Computed values

## O interstitial defect in a low-density amorphous InGaZnO4 network (5.24 g cm⁻³), at a site where it rests at charge 0 as a peroxide ion, with O bonded to Zn at 1.96 Å, Zn at 2.10 Å, In at 2.23 Å, and O bonded to Zn at 2.01 Å, In at 2.32 Å
r2SCAN meta-GGA results
remark: a learned potential made the glass; not checked against measurements, and a related check on crystals missed; a single hole may be bound too weakly; one site in one model
(0/1-) defect level below the bottom of the conduction band: 0.67 eV
(1-/2-) defect level below the bottom of the conduction band: 1.05 eV
(0/1-) defect level above the top of the valence band: 0.89 eV
(1-/2-) defect level above the top of the valence band: 0.51 eV

## O interstitial in 2:1:1 (In:Ga:Zn) amorphous In-Ga-Zn oxide, site whose relaxed geometry at charge 0 is a peroxide anion, cation neighbors In at 2.12 and 2.22 Å for one O, Zn at 2.01 Å and In at 2.16 Å for its partner
DD-PBE0 results
remark: a learned potential made the glass; not checked against measurements, and a related check on crystals missed; one site in one model
(0/2-) defect level below the bottom of the conduction band: 0.71 eV
(0/2-) defect level above the top of the valence band: 2.39 eV

## interstitial O in amorphous In-Ga oxide (In:Ga = 3:1), at a site where it rests at charge 0 as a peroxide ion, with O bonded to In at 2.09 Å, In at 2.23 Å, and O bonded to In at 2.20 Å, In at 2.22 Å
HISS results
remark: a learned potential made the glass; not checked against measurements, and a related check on crystals missed; a single hole may be bound too weakly; one site in one model
(0/1-) defect level below the bottom of the conduction band: 0.52 eV
(1-/2-) defect level below the bottom of the conduction band: 1.37 eV
(0/1-) defect level above the top of the valence band: 2.62 eV
(1-/2-) defect level above the top of the valence band: 1.78 eV

## nitrogen incorporated in place of oxygen in an amorphous oxide of In, Ga and Zn in the atomic ratio 1:4:1, site mean
HISS results
remark: a learned potential made the glass; not checked against measurements, and a related check on crystals missed
(1+/1-) defect level below the bottom of the conduction band: 1.48 eV
(1+/1-) defect level above the top of the valence band: 2.44 eV

## amorphous indium gallium oxide (1:5 In:Ga) with one O replaced by Cl, in place of an O atom that had three Ga nearest neighbors at 1.84, 1.84 and 1.92 Å
HISS results
remark: a learned potential made the glass; not checked against measurements; one site in one model; includes a lasting rearrangement of the glass
(1+/1-) defect level below the bottom of the conduction band: 0.35 eV

## N on O's site in amorphous In-Ga oxide (In:Ga = 2:1), at an O site originally bonded to Ga at 1.90 Å, In at 2.14 Å, In at 2.20 Å, In at 2.43 Å
HSE06 hybrid DFT results
remark: a learned potential made the glass; not checked against measurements, and a related check on crystals missed; a single hole may be bound too weakly; one site in one model
(1+/0) defect level below the bottom of the conduction band: 0.45 eV
(0/1-) defect level below the bottom of the conduction band: 0.70 eV
(1+/0) defect level above the top of the valence band: 1.99 eV
(0/1-) defect level above the top of the valence band: 1.73 eV

## O2_i molecule in a-In-Ga-Zn-O at an In:Ga:Zn atomic ratio of 3:1:2, located by a void, where at net charge 0 it sits as triplet molecular O2, one end forming a 2.59 Å In–O bond and the other O free of metal bonds
r2SCAN meta-GGA results
remark: a learned potential made the glass; not checked against measurements, and a related check on crystals missed; one site in one model
(0/2-) defect level below the bottom of the conduction band: 0.12 eV
(0/1-) defect level below the bottom of the conduction band: 0.19 eV
(1-/2-) defect level below the bottom of the conduction band: 0.04 eV

## interstitial O in amorphous Ga-Zn oxide (Ga:Zn = 1:5), at a site where it rests at charge 0 as a peroxide ion, with O bonded to Zn at 2.01 Å, Zn at 2.05 Å, Zn at 2.08 Å, and O bonded to Zn at 2.00 Å, Zn at 2.14 Å
HISS results
remark: a learned potential made the glass; not checked against measurements, and a related check on crystals missed; a single hole may be bound too weakly; one site in one model; includes a lasting rearrangement of the glass; a lower form of another sort isn't counted
(1-/2-) defect level below the bottom of the conduction band: 2.35 eV
(1-/2-) defect level above the top of the valence band: 1.12 eV

## chlorine incorporated in place of oxygen in an amorphous oxide of In, Ga and Zn in the atomic ratio 1:3:2, O site with bonds of 1.85 Å to Ga, 2.06 and 2.12 Å to In and 2.47 Å to Zn before substitution
r2SCAN meta-GGA results
remark: a learned potential made the glass; not checked against measurements; one site in one model; includes a lasting rearrangement of the glass
(1+/1-) defect level below the bottom of the conduction band: -0.23 eV